First-principles data

PET-OMAD-S (machine-learned potential) run on Pb4S2SeTe in R3m finished: lowest optical phonon at the zone centre (negative if imaginary) = 34.03 cm⁻¹